At the DFT (PBEsol) level, orthorhombic calcium cobalt rhodium phosphide (CaCoRh$_4$P$_2$) [Immm] shows a N(E) within ~0.2 eV of E$_F$ of 0.604 states/eV per atom.

At the DFT-LDA level, orthorhombic intermetallic BaNiPb$_2$ [Cmcm] shows a N(E) within ~0.2 eV of E$_F$ of 0.648 states/eV per atom.

At the DFT (PBEsol) level, monoclinic intermetallic Ru$_3$Pt$_2$Ag [Cm] (-0.5% isotropic strain within the (001) plane) shows a N(E) within ~0.2 eV of E$_F$ of 1.113 states/eV per atom, an elastic strain energy of 1.223 meV per atom and an average of the two in-plane principal stresses (tension taken as positive) of -2.734 GPa.

According to vdW-DF2, triclinic intermetallic Pt$_3$Ni$_2$ [P-1] (alternating spin-up and spin-down (100) planes) has a N(E) within ~0.2 eV of E$_F$ of 2.176 states/eV per atom and a largest atomic spin magnetic moment of 0.077 μB.

At the AM05 level, orthorhombic intermetallic Pt$_3$CuAl$_4$ [Pmmm] shows a N(E) within ~0.2 eV of E$_F$ of 0.252 states/eV per atom.

At the rSCAN level, tetragonal intermetallic SrPd$_2$GaAl [I-4m2] shows a N(E) within ~0.2 eV of E$_F$ of 0.471 states/eV per atom.

At the AM05 level, cubic intermetallic LaZr [Pm-3m] (remark: doubtful) shows a N(E) within ~0.2 eV of E$_F$ of 1.434 states/eV per atom and a mean Fermi speed of 3.185 10⁵ m/s.

At the r2SCAN meta-GGA level, tetragonal intermetallic Au$_5$Zn$_3$ [P4/mmm] shows a N(E) within ~0.2 eV of E$_F$ of 0.229 states/eV per atom.

According to r2SCAN meta-GGA, orthorhombic calcium palladium germanide (CaPd$_3$Ge) [Imma] has a N(E) within ~0.2 eV of E$_F$ of 0.404 states/eV per atom, a Hill shear modulus of 24.76 GPa, a Hill-averaged Young's modulus of 65.73 GPa, a Poisson's ratio (Hill) of 0.327, a longitudinal sound speed in the polycrystalline material of 3.526 km/s and a transverse elastic wave velocity in the polycrystal of 1.787 km/s.

At the DFT (PBEsol) level, LuRu [Pm-3m] shows a N(E) within ~0.2 eV of E$_F$ of 1.044 states/eV per atom, a mean Fermi speed of 4.951 10⁵ m/s, a Hill shear modulus of 57.77 GPa, a Hill-averaged Young's modulus of 152.4 GPa, a stiffness matrix element C11 of 231.9 GPa and a stiffness matrix element C12 of 94.30 GPa.

At the DFT-LDA level, orthorhombic barium copper silicide (BaCuSi$_2$) [Cmcm] shows a N(E) within ~0.2 eV of E$_F$ of 0.468 states/eV per atom.

According to HSE06 hybrid DFT, Co6PtNi2 [P-3m1] (remark: doubtful: the run may have ended in a false, metastable or unconverged electronic or spin state) has a N(E) within ~0.2 eV of E$_F$ of 0.458 states/eV per atom, a spin polarization ratio near the Fermi energy of -49.99 % and a largest atomic spin magnetic moment of 2.179 μB.